Calculations on the (0 1 0) facet of Ga1 La2 Ni2 in C2/c (d_slab = 5.5 Å) with HSE06 (remark: doubtful: it includes the strain energy of another functional's geometry) yield a surface energy of 1.0 J/m2.
With SOGGA, we obtain for the (100) surface of ZnInNO in Pca21 (5.9 Å film) an electron affinity of 4.4 eV.
Calculations on Sc6PtSe2 in P-62m with HSE12s yield a density of states within about 0.2 eV of the Fermi level of 0.828 states/eV per atom.
Calculations on the (1 0 1) facet of Al3 Co2 in I4/mmm (d_slab = 8.6 Å) with HSE06 yield a calculated band gap of 0.0 eV.
With SevenNet-0 (machine-learned potential), we obtain for substitutional O on the F site (O(F)) in F1 H2 K3 in Immm (substituted fraction x = 1/5) a substitution energy of 2.9 eV.
Calculations on the neutral Bi vacancy (V(Bi)) in Ag1 Bi2 F8 in C2/m (33-atom simulation cell) with r2SCAN yield a mean outward shift of the defect site's first shell of neighbours of 0.171 Å and a largest shift of a host atom of 0.762 Å.
Calculations on Fe2 Mn1 Ni4 Pt4 in Immm with r2SCAN yield a density of 13.67 g/cm³, a mean distance to the nearest neighbour of 2.551 Å, a lattice constant a of 2.723 Å, a lattice constant b of 3.522 Å, a lattice constant c of 29.94 Å and a mean distance from Fe to its 12 nearest neighbours of 2.624 Å.
With PBEsol, we obtain for the (010) surface of RuRhPtAl3 in Amm2 (6.2 Å film) a work function of 4.9 eV.
With HSE12s, we obtain for the (1 1 0) facet of Cu1 Ni4 in I4/m (d_slab = 3.9 Å) (remark: doubtful: the cells may be in different spin or electronic states, so their differences needn't come from the stated change) a density of states within about 0.2 eV of the Fermi level of 0.259 states/eV per atom, a spin polarisation near the Fermi level of -17.11 % and a largest spin moment on one atom of 1.037 μB.
With r2SCAN, we obtain for the (0 1 0) facet of Ru1 V2 in Cmcm (d_slab = 12.6 Å) a mean distance to the nearest neighbour of 2.541 Å, a distance between the film's outermost nuclei of 10.57 Å and a shortest distance between two atoms of 2.470 Å.
With HSE06, we obtain for a (100) film of Pd7Cu5 (about 7 Å thick ({10-10} on the underlying hexagonal axes), with Zn for the outermost Cu) a work function of 4.9 eV.
Calculations on the (101̄0) facet of Ge2 Hf1 Rh3 in P6₃/mmc (d_slab = 11.0 Å) with r²SCAN+SOC (remark: doubtful: it includes the strain energy of another functional's geometry) yield a surface energy of 1.9 J/m2.
With MACE-MPA-0 (machine-learned potential), we obtain for substitutional Ni on the Cu site (Ni(Cu)) (site 1 of 3) in Cu5 In1 in Cmmm (substituted fraction x = 1/30) a substitution energy of -0.2 eV.
Calculations on the neutral P vacancy (V(P)) (next to 1 Nb and 5 Ta) in Nb1 P6 Ta4 W1 in Imm2 (36-atom simulation cell) with PBEsol yield a density of states within about 0.4 eV of the Fermi level of 0.352 states/eV per atom.
With HSE06, we obtain for the (1 1 0) facet of Au1 Pd1 Zr4 in P4/mmm (d_slab = 7.0 Å) a calculated band gap of 0.0 eV.
Calculations on a (110) film of Y3ScIn4 (about 10 Å thick, with Zn for the outermost In) with PBEsol yield a work function of 3.5 eV.